* amorphous SiO2 with 4.1×10¹⁴ OH/cm², reaction O-H* + Ru(PhEt)(Et-chd) → O-Ru(PhEt)(Et-chd·H)* (Ru(PhEt)(Et-chd) = (1-ethyl-1,4-cyclohexadiene)(ethylbenzene)ruthenium) at a full inhibitor layer of acetic acid (bound by AcOH + OH* → C2H3O2* + H2O; 3.4 per nm²), less one molecule per cell,, 1.45 nm² cell: r2SCAN+rVV10 (remark: a spectator ligand has slipped on or left its metal; an unconfirmed saddle; one patch of a glass that a learned potential made; the slab has a lower form) reacting H-C distance at the transition state 1.30 Å, reacting Ru-O distance at the transition state 2.83 Å, reacting O-H distance at the transition state 1.45 Å, reacting Ru-C distance at the transition state 2.20 Å